Simulation summary

| crystal | space group | case | method | remark | result |
|---|---|---|---|---|---|
| Cd2MgS2Se | Cm | neutral S vacancy defect (site 1 of 4), periodic cell with 36 atoms | DSH | - | calculated largest gap near EF 2.941 eV; calculated energy gap between occupied and unoccupied states 2.941 eV |
| ordered Ba0.5Sr0.5Te | R-3m | - | r2SCAN | - | calculated largest gap near EF 2.031 eV; calculated energy gap between occupied and unoccupied states 2.031 eV |
| CuYOSe | P4/nmm | (100)-oriented surface, 7.7 Å thick film | HSE06 | - | surface energy per unit area 0.88 J/m2 |
| Hg2CuBSe4 | I-4 | B-site Ga, substitution level 1/5 | r2SCAN+D4 | - | energy of substitution -1.39 eV |
| Ca3Ni4Si4 | I-43m | neutral Ca vacancy, 33-atom cell | r2SCAN | - | DOS within ~0.4 eV of EF 0.501 states/eV per atom |
| NaBH4 | P42/nmc | (001)-oriented surface, 11.6 Å thick film | BEEF-vdW | - | electron affinity χ 1.62 eV |
| Bi4Pt3Te2 | P31m | (10-10)-oriented surface, 18.3 Å thick film | r2SCAN | - | vacuum work function 4.67 eV |
| MoCs2Cl4I2 | I4/mmm | - | HSE06 | - | calculated energy gap between occupied and unoccupied states 1.271 eV; largest local magnetic moment (spin contribution) 1.720 Bohr magnetons |
| Ir4CaSi2 | P42/mnm | - | PET-OMat-S (machine-learned potential) | - | bulk modulus 194 GPa |
| CoRhNb2 | P4/mmm | neutral Nb on the Co site, periodic cell with 32 atoms | r2SCAN | - | DOS within ~0.4 eV of EF 0.886 states/eV per atom |
| In2AlSe3 | P1 | two-dimensional crystal, 2 layers thick | r2SCAN+D3(BJ) | - | conduction-band effective mass 0.20 m_0 |
| chalcopyrite MgSiAs2 | I-42d | Mg-site Lu, substitution level 1/16 | PBEsol | - | energy of substitution 0.52 eV |
| AlZnCa4 | P4/mmm | - | PBEsol | - | E_form -0.15 eV per atom |
| Cu2YMg | Fm-3m | (110)-oriented surface, 11.6 Å thick film | PBEsol | - | calculated energy gap 0.00 eV |
| TaCu3S3Te | R3m | - | N12 | - | calculated largest gap near EF 1.676 eV; calculated energy gap between occupied and unoccupied states 1.676 eV |
| A15 V3As | - | vanadium-site W, substitution level 1/24 | vdW-DF3-opt1 | doubtful | energy of substitution 0.77 eV |
| Sn4Pt4MnLi3 | P-43m | - | r2SCAN | not the ground state | E_form -0.58 eV per atom |
| ordered Ag2ZnSn0.5Si0.5O4 | P1 | - | SevenNet-0 (machine-learned potential) | - | bulk modulus 81 GPa |
| Rh3NiV4 | Amm2 | - | PET-OMat-S (machine-learned potential) | - | cell volume per atom 13.3 A^3/atom |
| ordered In0.5Ga0.5N | Pm | Ga-site Zn (site 2 of 3), substitution level 1/6 | HSE06 | doubtful | net spin magnetisation per cell 0.250 Bohr magnetons; largest local magnetic moment (spin contribution) 0.099 Bohr magnetons |
| FeLaSi2 | P21/m | - | HISS | - | calculated energy gap 0.00 eV |
| Ga2ZnMgSr | I-4m2 | Ga-site Li, substitution level 1/10 | PBEsol | - | DOS within ~0.4 eV of EF 0.463 states/eV per atom |
| Au4ZnGe | Fddd | (010) surface, 8.9 Å film | HSEsol | - | calculated energy gap 0.00 eV |
| IrAsTe | Pmn21 | (100) surface, 17.7 Å film | TM | - | calculated energy gap 0.00 eV |